Simulation summary

bare α-Al2O3(0001), surface Al atom (bonded to 3 O, and to I of the adsorbate; 0.6 Å above the adsorbate-free surface's top heavy atom; one of 2 alike) beside reacted SiH2I2 (split into SiH (on O), H (on Al) and 2 × I (on Al)), coverage 0.73 per nm² | r²SCAN ΔSCF on r²SCAN+rVV10 geometries (remark: its lab check passed, but had no case like this; its calibration, in a metal, may not carry over; other products may be lower) | Al 2p3/2 binding energy (referenced to the vacuum level of the adsorbate-free surface, calibrated to one measured line): 78.22 eV
polar orthorhombic (Pca21) Hf0.75Zr0.25O2 with uncompensated vacancies on 4.69% of the O sites, stress-free, one quasi-random Hf24Zr8O61 cell | PBEsol (remark: not checked against measurements) | Hill bulk modulus, B$_H$: 207 GPa | G$_{VRH}$: 104 GPa
gaseous Al(MeCp)I2, partial pressure 10 Pa in 100 Pa of N$_2$ | unimolecular rate theory on r²SCAN-D4//PBE0-D3(BJ) (remark: the same calculation in ωB97M-V missed its lab check on main-group rates) | log10 of an upper bound on the total one-step unimolecular decomposition rate in s⁻¹ at 100 °C: -14.0 | log10 of an upper bound on the total one-step unimolecular decomposition rate in s⁻¹ at 200 °C: -8.3 | log10 of an upper bound on the total one-step unimolecular decomposition rate in s⁻¹ at 300 °C: -4.7 | log10 of an upper bound on the total one-step unimolecular decomposition rate in s⁻¹ at 400 °C: -2.0 | temperature at which the upper bound on the total single-step unimolecular decomposition rate constant reaches 0.01 s⁻¹: 400 °C
amorphous Ga-Zn mixed oxide with a molar Ga-to-Zn ratio of 1:5, Ga atom (bonded to 4 O at 1.79 to 1.94 Å) (the higher in coupling of 2 such), no defects, quench #2 | HSE06 on r²SCAN geometries (remark: such values missed their lab check; a learned potential made the glass; the sign means little, as η is near 1) | ⁷¹Ga C_Q: -20.7 MHz
gas-phase reaction ZrCp2(OH)2 → ZrCp2(OH) + OH | PBE0-D3(BJ) (remark: not checked against measurements) | bond dissociation enthalpy at 298 K: 425.4 kJ mol⁻¹ | molar reaction entropy Δ_rS_m at 298 K and 1 bar: 173 J/(mol K)
the reaction AlH3(N(CH3)3)* → AlH2(N(CH3)3)* + H* on Ir(111) | rev-vdW-DF2 (remark: this method missed its lab check; it probably has a faster way to split) | activation energy (E$_a$) relative to the adsorbed reactant state: 0.11 eV | E$_a$,app (from the gas-phase reactant): -4.38 eV
the reaction SiCl3F* → SiCl3* + F* on Ni-terminated δ-Ni2Si(100) (axes b < a < c) | harmonic transition-state theory on optB88-vdW//rev-vdW-DF2 (remark: the same calculation in rev-vdW-DF2 missed its lab check on barriers; only an estimate, as no saddle converged) | decadic logarithm of the forward rate coefficient in s⁻¹ at 200 °C: 2.4 | decadic logarithm of the forward rate coefficient in s⁻¹ at 300 °C: 4.2 | decadic logarithm of the forward rate coefficient in s⁻¹ at 400 °C: 5.6 | log10 of the reverse reaction rate per site in s⁻¹ at unit coverages and 300 °C: 1.3 | log10 γ at 300 °C, γ = reaction probability per gas-surface collision: -4.8
two H at a single O vacancy site in amorphous In Zn oxide with In and Zn in the atomic ratio 1:1, mean of the values at the individual sites | HISS (remark: a learned potential made the glass; not checked against measurements) | lowest E$_m$ for one H jump from metal to metal, charge 0: 0.72 eV